{"formula": "isolated Mg adatom at the B-type step (triangular microfacet) on Zn(0001)", "xc": "transition-state theory on r2SCAN+rVV10", "remark": "this method missed its lab check on barriers; only a scale, as the barrier is under 3 kT", "k_edge per path for hopping along the step foot (T = 400 °C) [s⁻¹]": 1.7e+11}
{"formula": "α-quartz SiO2(10-10) with 7.6 vicinal silanols per nm²", "case": "N atom (in C5H16NSi, which has no bond to the surface; bonded to H, 2 C and Si; donating an H bond to O) of reacted SiMe3(NMe2) (turned into C5H16NSi (with H from the slab, with no bond to the surface)), θ = 0.76 nm⁻²", "xc": "HSE06 ΔSCF on r2SCAN+rVV10 geometries", "remark": "not checked against measurements; other products may be lower", "N 1s BE shift referenced to N attached to 2 C and one Si in TMSDMA vapor [eV]": 2.60}
{"formula": "silicon-doped c-SrTiO3 (Pm-3m) (Si on 12.5% of Ti sites, 2.1×10²¹ Si atoms per cm³)", "case": "without spin-orbit coupling, periodic arrangement of neutral dopant atoms, undoped bulk r2SCAN cell dimensions", "xc": "LAK on r2SCAN geometries", "remark": "not checked against measurements", "doping-induced shift of the lowest sublevel of the split valence band edge [eV]": 0.003, "spectral weight of the lowest sublevel of the split valence band edge [%]": 22, "dopant-induced energy shift of the second-lowest-lying state split from the valence-band edge [eV]": 0.160, "weight of the second-lowest split VBM level in the spectral function [%]": 76}
{"formula": "gas-phase ion-pair formation e⁻ + Mn(OH)(Me-amd) → Mn(Me-amd)⁺ + OH⁻ + e⁻", "case": "Me-amd: N,N'-dimethylacetamidinato", "xc": "PBE0-D3(BJ)//ωB97X-D3(BJ)", "remark": "not checked against measurements", "0 K thermochemical threshold energy [eV]": 8.66}